Computed values

According to r²SCAN, Nb4O5 (P42/nmc) has a formation energy of -2.4 eV atom⁻¹. At the r²SCAN+rVV10 level, Cu3Au-type Ag3Au shows a formation energy of -0.1 eV atom⁻¹. At the r²SCAN level, La2Pd2Al (C2/c) shows a formation energy of -0.8 eV atom⁻¹. At the B3LYP level, Au31InS16 (R-3m) shows a formation energy of -0.3 eV atom⁻¹.